Simulation summary

With r²SCAN+rVV10 with HSE06 band edges, we obtain for WSeTe on Mo0.75W0.25S2 (remark: this method failed a lab check: barrier for holes) a hole barrier from Mo₀.₇₅W₀.₂₅S₂ into WSeTe of -1.43 eV. Calculations on Si₂CN₄ (100) [Aea2]/Ca₃BiN (110) [Pm-3m] with r²SCAN+rVV10 with HSE06 band edges yield a hole barrier from Si₂CN₄ into Ca₃BiN of -3.05 eV and an electron barrier from Ca₃BiN into Si₂CN₄ of 2.01 eV. Calculations on CrSBr (001) [Pmmn]/SnO₂ (110) [P4₂/mnm] with r²SCAN+rVV10 yield a W_sep of 0.249 J/m², a closest atomic contact across the interface of 3.05 Å and a dipole potential step across the interface of -0.0981 eV. Calculations on Nb (100) [Im-3m]/BaSe (100) [Fm-3m] with r²SCAN+rVV10 (remark: this method failed a lab check: work of separation) yield a W_sep of 1.24 J/m². Calculations on AlP (110) [F-43m]/HfS₂ (0001) [P-3m1] with r²SCAN+rVV10 with HSE06 band edges yield a hole barrier from AlP into HfS₂ of 0.508 eV and an electron barrier from HfS₂ into AlP of 0.927 eV. With r²SCAN+rVV10, we obtain for La₃AlO₆ (Cmc2₁, orthorhombic) a DFT (r2SCAN+rVV10) work of adhesion to the silver (111) surface of 0.72 J/m², an excess energy per unit area of the interface with silver (111) at the r²SCAN+rVV10 level of 1.52 J/m² and an adhesion-to-cohesion ratio for contact with silver (111) at the r²SCAN-rVV10 level of 0.30. With r²SCAN+rVV10, we obtain for ThN (100) [Fm-3m]/Sb₂Se₃ (100) [Pnma] (remark: this method failed a lab check: work of separation) a W_sep of 1.81 J/m². With r²SCAN+rVV10 with HSE06 band edges, we obtain for a vertical CdBr₂/SnS heterostructure of monolayers an electron barrier from SnS into CdBr₂ of -0.599 eV.